Computed values

Q: What does r2SCAN on r2SCAN+rVV10 geometries give for reacted SiF4 (split into F3Si (on Mo) and F (on Mo)) on pristine Mo(110) (surface coverage 0.89 nm⁻²) (remark: other products may be lower)?
A: The work function after adsorption is 5.01 eV.